First-principles data

Q: What does r²SCAN+rVV10 give for the reaction Si2Cl6(g) → SiCl3* + SiCl3* (dissociative adsorption) at the two atoms of one dimer (bare Si and bare Si) on otherwise H-passivated Si(001)-2×1 surface (2.36 nm² cell)?
A: The zero-point energy correction to the adsorption energy before reaction is 0.01 eV and the change in zero-point energy from the separated reactants to the product is 0.04 eV.

Task: estimate the r²SCAN+rVV10 result for the etch step HCl(g) → Cl (on 1 Al) + H (on 1 O) (HCl splitting its H-Cl bond, starting over Al and O) on amorphous-phase Al2O3 with a clean, unfunctionalized surface (1.11 nm² cell) (remark: one patch of a glass that a learned potential made).
Answer: ZPE correction to the reactant adsorption energy 0.06 eV and ΔZPE_rxn (separated reactants → product) 0.14 eV

Task: estimate the r²SCAN+rVV10 result for the reaction Mg(C5H5)2(g) + H* → MgC5H5* + C5H6(g) (exchange with a surface group; the molecule's C atom bonds to the surface group's H atom, and the rest of the molecule stays on the surface) at a surface N atom on H-covered AlN(000-1) (H on three top atoms in four, 1.00 nm² cell).
Answer: zero-point energy correction to the adsorption energy before reaction 0.00 eV and ΔE_ZPE of the overall reaction, from separated reactants to separated products -0.05 eV

Q: What does r²SCAN+rVV10 give for the etch step (*Ge)GeCl3 + HCl(g) → *GeH + GeCl4(g) (HCl breaking the last Ge-Ge back bond; once the site has reacted with 2 HCl) on Cl-terminated Ge(111) with one Cl per top-layer Ge atom (1.25 nm² cell) (remark: includes the strain of a crowded layer)?
A: The zero-point correction to the adsorption energy before reaction is 0.02 eV.

Task: estimate the r²SCAN+rVV10 result for the ligand transfer F* + AlCl(CH3)2 → Cl* + AlF(CH3)2, which hands Cl to a top In atom (originally bonded to 6 F) on InF3(01-12) (1.17 nm² cell).
Answer: zero-point correction to the adsorption energy before reaction 0.06 eV

Q: What does r²SCAN+rVV10 give for the reaction AlCl3(g) + NH2* → NH(AlCl2)* + HCl(g) (exchange with a surface group; the two bonds swap partners) at a surface Ga atom on GaN(0001) surface with spectator H adatoms away from the reaction site (H on three top atoms in four, a neighbouring Ga bears H, 1.05 nm² cell) (remark: the surface rearranged as it relaxed)?
A: The zero-point energy correction to the adsorption energy before reaction is 0.04 eV and the ΔE_ZPE of the overall reaction, from separated reactants to separated products is -0.16 eV.

Q: What does r²SCAN+rVV10 give for the etch step CCl4(g) → CCl3 (on 3 W) + Cl (on 3 W) (CCl4 breaking its C-Cl bond) on bare WC(0001), ending in W (0.88 nm² cell)?
A: The zero-point correction to the adsorption energy before reaction is -0.03 eV and the ΔE_ZPE for the reaction, from isolated reactants to product is -0.01 eV.

Task: estimate the r²SCAN+rVV10 result for the ligand transfer F* + HCl → Cl* + HF, which hands Cl to a top Al atom (originally bonded to 4 F and 2 O) on amorphous AlOF (1.39 nm² cell) (remark: one site of one small amorphous model; the starting site has a lower form).
Answer: zero-point correction to the adsorption energy before reaction 0.08 eV and zero-point contribution to the reaction energy with reactants and products both at infinite separation 0.04 eV

Q: What does r²SCAN+rVV10 give for the reaction NH2(g) + H* → NH3(g) (abstraction by a radical) at a surface Si atom at a step's edge on H-covered 4H-SiC(000-1) with bilayer steps (2.62 nm² cell)?
A: The zero-point energy correction to the adsorption energy before reaction is 0.05 eV and the ΔE_ZPE of the overall reaction, from separated reactants to separated products is 0.17 eV.

Task: estimate the r²SCAN+rVV10 result for the reaction Ga(CH3)3(g) → Ga(CH3)2* + CH3* (dissociative adsorption; Ga(CH3)2 goes to the As atom and CH3 to the Ga atom) at the two atoms of one dimer (bare Ga and bare As) on bare GaAs(001)c(4×4)α slab (the dimer is the middle one of its block, 1.28 nm² cell).
Answer: zero-point energy correction to the adsorption energy before reaction 0.04 eV and change in zero-point energy from the separated reactants to the product 0.07 eV

Q: What does r²SCAN+rVV10 give for the reaction O-HfCl3* + Me2NNH2 → O-HfCl2(NHNMe2)* + HCl (co-reactant's ligand exchange; following O-H* + HfCl4 → O-HfCl3* + HCl; the grafted Hf is bonded to one O and one OH of the surface) on α-cristobalite SiO2(101) with 4.9 single silanols per nm² (1.63 nm² cell)?
A: The zero-point energy correction to the adsorption energy before reaction is 0.09 eV and the ΔE_ZPE of the overall reaction, from separated reactants to separated products is -0.11 eV.

Q: What does r²SCAN+rVV10 give for the reaction B2H6(g) → BH3* + BH3(g) (dissociative adsorption; one BH3 stays on the Ga atom) at the two atoms of one dimer (bare Si and bare Ga) on otherwise H-covered Si(001)-2×1 (2.36 nm² cell)?
A: The zero-point energy correction to the adsorption energy before reaction is 0.03 eV and the ΔE_ZPE of the overall reaction, from separated reactants to separated products is -0.19 eV.

Q: What does r²SCAN+rVV10 give for the reaction SiH4(g) → SiH3* + H* (dissociative adsorption; SiH3 goes to the Sb atom and H to the Si atom) at the two atoms of one dimer (bare Si and bare Sb) on unpassivated, adsorbate-free Si(001) surface, 2×1 (2.36 nm² cell)?
A: The zero-point energy correction to the adsorption energy before reaction is 0.02 eV.

Task: estimate the r²SCAN+rVV10 result for the reaction O-H* + ZnMe2 → O-ZnMe* + CH4 (first ligand exchange) on wurtzite-phase ZnO(0001) ALD starting surface with 5.6 bridging hydroxyls (OH) per nm² (1.08 nm² cell) (remark: the polar slab has an unscreened field).
Answer: zero-point energy correction to the adsorption energy before reaction 0.05 eV and ΔE_ZPE of the overall reaction, from separated reactants to separated products 0.02 eV

Task: estimate the r²SCAN+rVV10 result for the ligand transfer O* + CCl4 → O-CCl3* + Cl*, which hands Cl to a top Ti atom (originally bonded to 5 O) on bare rutile-phase TiO2(110) slab (1.15 nm² cell) (remark: sensitive to the slab's thickness).
Answer: zero-point correction to the adsorption energy before reaction 0.02 eV

Q: What does r²SCAN+rVV10 give for the ligand transfer F* + Al(CH3)3 → CH3* + AlF(CH3)2, which hands CH3 to a top Sr atom (originally bonded to 7 F) on SrF2(111) (1.29 nm² cell)?
A: The zero-point correction to the adsorption energy before reaction is 0.09 eV.

Q: What does r²SCAN+rVV10 give for the etch step (*N)2(*NH)Si(NH2) + HF(g) → (*N)2SiF(NH2)···*NH2 (HF adding across the Si-N back bond (to *NH)) on β-Si3N4(0001) with 6.0 NH2 and 6.0 NH per nm² (1.50 nm² cell)?
A: The zero-point correction to the adsorption energy before reaction is 0.08 eV and the ΔE_ZPE for the reaction, from isolated reactants to product is 0.15 eV.

Task: estimate the r²SCAN+rVV10 result for the etch step O2(g) → 2 O (each on 3 W) (O2 breaking its O-O bond) on pristine W(110) surface (1.13 nm² cell).
Answer: zero-point correction to the adsorption energy before reaction 0.05 eV and ΔE_ZPE for the reaction, from isolated reactants to product 0.06 eV

Task: estimate the r²SCAN+rVV10 result for the reaction (O)2Zr(NMe2)2* + H2O → (O)2Zr(NMe2)(OH)* + HNMe2 (co-reactant's ligand exchange; following O-H* + Zr(NMe2)4 → O-Zr(NMe2)3* + HNMe2 and then O-H* + O-Zr(NMe2)3* → (O)2Zr(NMe2)2* + HNMe2; the grafted Zr is bonded to four O of the surface) on hydroxylated ZrO2 (monoclinic) (-111), 4.5 bridging OH/nm^2 (1.33 nm² cell).
Answer: zero-point energy correction to the adsorption energy before reaction 0.08 eV and ΔE_ZPE of the overall reaction, from separated reactants to separated products 0.13 eV

Task: estimate the r²SCAN+rVV10 result for the etch step (*Ge)2GeF2 + F2(g) → (*Ge)GeF3 + *GeF (F2 breaking the Ge-Ge back bond; once the site has reacted with 1 F2) on Si0.5Ge0.5(100)-(2×1), with one F on each dimer atom (1.22 nm² cell) (remark: one random arrangement of the alloy).
Answer: zero-point correction to the adsorption energy before reaction 0.03 eV and ΔE_ZPE for the reaction, from isolated reactants to product 0.05 eV

Q: What does r²SCAN+rVV10 give for the reaction GaCl3(g) → GaCl2* + Cl* (dissociative adsorption; GaCl2 goes to the P atom and Cl to the In atom) at the two atoms of one dimer (bare In and bare P) on bare InP (001) slab with a mixed-dimer 2×4 reconstruction (2.77 nm² cell)?
A: The zero-point energy correction to the adsorption energy before reaction is 0.02 eV and the change in zero-point energy from the separated reactants to the product is 0.01 eV.

Task: estimate the r²SCAN+rVV10 result for the ligand transfer O* + Hacac → O-H* + acac*, which hands acac to a top Mg atom (originally bonded to 5 O) on bare MgO(100) (1.41 nm² cell).
Answer: zero-point correction to the adsorption energy before reaction 0 eV and ΔE_ZPE for the reaction, from isolated reactants to product -0.01 eV

Task: estimate the r²SCAN+rVV10 result for the reaction EtSH → SEt* + H* (dissociative adsorption) on pristine Co(0001) surface (0.84 nm² cell).
Answer: zero-point energy correction to the adsorption energy before reaction 0.04 eV and change in zero-point energy from the separated reactants to the product -0.02 eV

Task: estimate the r²SCAN+rVV10 result for the etch step *Sr + *OH + HF(g) → *Sr-F + H2O(g) (HF turning OH into H2O, with its F going to Sr; once the site has reacted with 1 HF) on bare tetragonal SrTiO3(001), SrO-ended (1.21 nm² cell).
Answer: zero-point correction to the adsorption energy before reaction 0.03 eV and zero-point contribution to the reaction energy with reactants and products both at infinite separation -0.02 eV

Q: What does r²SCAN+rVV10 give for the reaction C-H* + Hf(NMe2)4 → C-Hf(NMe2)3* + HNMe2 (ligand exchange on a hydrogen-ended surface) on diamond(111), with one H on each top C atom (0.88 nm² cell) (remark: crowded by its periodic images)?
A: The zero-point energy correction to the adsorption energy before reaction is 0.01 eV.

Q: What does r²SCAN+rVV10 give for the reaction Ge2H6(g) → GeH3* + GeH3* (dissociative adsorption) at the two atoms of one dimer (bare Si and bare Si) on Si(001)-(2×1) with spectator H adatoms and a single P atom in the closest equivalent top-layer site without a direct bond to the reaction site (no H on P, 2.36 nm² cell)?
A: The zero-point energy correction to the adsorption energy before reaction is 0.01 eV and the change in zero-point energy from the separated reactants to the product is 0.03 eV.

Task: estimate the r²SCAN+rVV10 result for the reaction O-H* + Sn(tBu)(NMe2)3 → O-Sn(tBu)(NMe2)2* + HNMe2 (first ligand exchange) on hydroxylated β-Ga2O3(010) with 5.8 terminal and 5.8 bridging OH/nm² (1.37 nm² cell).
Answer: zero-point energy correction to the adsorption energy before reaction 0.04 eV

Task: estimate the r²SCAN+rVV10 result for the ligand transfer F* + SnCl4 → Cl* + SnFCl3, which hands Cl to a top Al atom (originally bonded to 5 F) on α-AlF3(01-12) at its fivefold site (1.92 nm² cell).
Answer: zero-point correction to the adsorption energy before reaction 0.04 eV

Q: What does r²SCAN+rVV10 give for the reaction AlCl3 → AlCl2* + Cl* (dissociative adsorption) on bare Mo(110) (1.12 nm² cell)?
A: The zero-point energy correction to the adsorption energy before reaction is 0.01 eV.

Task: estimate the r²SCAN+rVV10 result for the ligand transfer F* + AlCl(CH3)2 → Cl* + AlF(CH3)2, which hands Cl to a top Sc atom (originally bonded to 5 F) on fivefold-coordinated site on ScF3(100) (1.62 nm² cell).
Answer: zero-point correction to the adsorption energy before reaction 0.08 eV and zero-point contribution to the reaction energy with reactants and products both at infinite separation 0.00 eV

Q: What does r²SCAN+rVV10 give for the reaction RuCp2 → C10H9Ru* + H* (dissociative adsorption) on pristine Pt(111) surface (1.07 nm² cell) (remark: its electronic state is in doubt)?
A: The zero-point energy correction to the adsorption energy before reaction is -0.02 eV and the change in zero-point energy from the separated reactants to the product is -0.18 eV.

Q: What does r²SCAN+rVV10 give for the reaction O-H* + HfCl4 → O-HfCl3* + HCl (first ligand exchange) on hydroxylated bixbyite In2O3(111) with 3.4 bridging OH/nm² (1.78 nm² cell)?
A: The zero-point energy correction to the adsorption energy before reaction is 0.04 eV.